Computed values

Compound & Theory & Remark & Zr-N bond length in the transition state (breaking bond) [Å] & Magnitude of the imaginary vibrational wavenumber at the saddle point, slab kept rigid [cm⁻¹] & Bader charge on the adsorbate in the transition state (net) [e] & ZPE difference between transition state and initial state [eV] \\
\hline
reaction Zr(N(CH3)2)* → Zr* + N(CH3)2* on Si-terminated ZrSi2(021) (axes c < a < b) & rev-vdW-DF2 & the barrier may be too low, as DFT didn't follow the whole path & 3.46 & 118 & 0.22 & 0.00 \\